| compound | symmetry | functional | volume per atom [Å3/atom] |
|---|---|---|---|
| Li4BN5 | P4/mmm | PBE | 12.6 |